aqueous [VOCl(OH)(H2O)2], distorted trigonal bipyramidal, doublet by ωB97M-V/SMD//B3LYP-D4 with no outer waters => Wiberg index W_V–Cl 0.55, Wiberg bond index for V–O(oxido) 1.98, Wiberg bond index (WBI) between V and the hydroxo ligand 0.70, smallest Wiberg bond order among the V–OH2 bonds 0.31, largest V–water Wiberg bond order 0.32
glassy InGaZnO4, O atom (bonded to 2 In and 1 Ga; 2.59 Å from the defect) at interstitial H (charge -1; as a hydroxyl; nearest metals Zn at 2.4 Å, Ga at 2.6 Å, In at 2.6 Å, In at 2.9 Å and Zn at 3.2 Å) by LAK on r2SCAN geometries (remark: such values missed their lab check; a learned potential made the glass; it may ionize in a larger cell; metals trap two of the electrons, and in HSE06 such forms are almost never as stable as charge +1; includes a lasting rearrangement of the glass) => ¹⁷O quadrupole coupling C_Q (eQV_zz/h) 2.47 MHz
regular Al-O bond near the amorphous Al2O3/bixbyite In2O3(001) interface, 0.4 Å into the amorphous Al2O3 from interface 1, total charge 0, reaction: Al-O + H2O → Al-OH + H-O by HSE06 + transition-state theory with a kT/h prefactor (remark: one path at one site in one model; the bonds that change differ from those named; an end point may not be fully relaxed; the path dips below its start; not checked against measurements) => log10 kf (kf in s⁻¹, ZPE-corrected) at 125 °C -2.0, log10 kf (kf in s⁻¹, ZPE-corrected) at 400 °C 4.3
lutetium-doped tetragonal HfO2 (space group P42/nmc) with Lu on 12.5% of its cation sites and compensating vacancies on 3.12% of its O sites, stress-free, one quasi-random Hf28Lu4O62 cell by LDA (remark: not checked against measurements) => pseudocubic short-axis length 5.031 Å, intermediate pseudocubic lattice constant 5.033 Å, pseudocubic long-axis length 5.066 Å
gaseous AlMe2(OtBu), name: (tert-butoxo)dimethylaluminium by PBE0-D3(BJ)//ωB97X-D3(BJ) (remark: not checked against measurements; the ion is at best metastable) => electron affinity E(optimized neutral) − E(optimized anion) 0.00 eV, anion vertical electron detachment energy (VEDE) 0.79 eV
diamond cubic elemental silicon (space group Fd-3m, cubic), Sn_Si, neutral, 1e20 defects/cm³ by r2SCAN + T-matrix and Boltzmann transport (remark: this method missed its lab check) => average defect scattering rate of 1 THz phonons from the force-constant difference alone 0.0055 ns⁻¹, average defect scattering rate of 1.5 THz phonons from the force-constant difference alone 0.029 ns⁻¹, average defect scattering rate of 2 THz phonons from the force-constant difference alone 0.11 ns⁻¹, average defect scattering rate of 3 THz phonons from the force-constant difference alone 1.5 ns⁻¹, average defect scattering rate of 4 THz phonons from the force-constant difference alone 21 ns⁻¹, average defect scattering rate of 6 THz phonons from the force-constant difference alone 20 ns⁻¹
post-reaction complex of the abstraction RuOF4 + CH3 → RuOF3 + CH3F in the gas phase, doublet by ωB97M-V//ωB97X-D3(BJ) (remark: not checked against measurements) => 298 K enthalpy referenced to the isolated reactants -252.1 kJ/mol
O vacancy with added N near the amorphous HfO2/amorphous In3GaZn2O8 interface, 0.5 Å into the amorphous In3GaZn2O8 from interface 2 by HSE (remark: one site in one model; not checked against measurements) => Eb(N) at constant q = +1 (vs. free N atom, Eb > 0 means bound) 4.24 eV, Eb(N) at constant q = 0 (vs. free N atom, Eb > 0 means bound) 4.18 eV
splitting of surface-bound MoNI3 into surface-bound MoI3 and one nitrogen adatom on the (001) face of beta-Mo2N terminated by molybdenum and nitrogen by harmonic transition-state theory on r2SCAN+rVV10//rev-vdW-DF2 (remark: the same calculation in rev-vdW-DF2 missed its lab check on barriers; the barrier may be far too high, as the path may not begin at the reactant's lowest pose; only an estimate, as no saddle converged) => 300 °C reverse rate constant per site at unit coverages, log10(k/s⁻¹) 8.1
the aqueous cleavage of the Si-O bond of Si(OSi(OH)3)F2-OSi(OH)3 (a cluster model of SiO2) by HF, 3 further explicit waters, etchant at 1 mol/L, associative path by LC-ωPBE-D3(BJ)/SMD//B3LYP-D4 (remark: this method missed its lab check; in ωB97M-V/SMD it lies below a neighboring minimum, so is no barrier from that side) => relative Gibbs energy of TS2 (hydrogen transfer, 25 °C, separated reactants as zero) 24.5 kJ/mol
gaseous IrH(PF3)2⁻, doublet, anion of: hydridobis(trifluorophosphine)iridium by ωB97X-D3(BJ) => Hirshfeld charge of the iridium atom -0.39 e, Hirshfeld charge of the hydrogen atom -0.16 e, least positive Hirshfeld charge on one trifluorophosphine ligand -0.24 e, most positive Hirshfeld charge on one trifluorophosphine ligand -0.20 e, spin population (Hirshfeld) of the iridium atom 0.68, spin population (Hirshfeld) of the hydrogen atom 0.05
pristine iridium (111) substrate, surface Ir atom (bonded to 9 Ir, and to C of the adsorbate; 0.1 Å above the adsorbate-free surface's top heavy atom) beside intact adsorbed acetylacetone (enol), coverage 0.98 per nm² by r2SCAN+rVV10 => length of the shortest iridium–iridium bond 2.70 Å, longest Ir–Ir bond 2.80 Å, bond length between surface Ir and adsorbate C 2.18 Å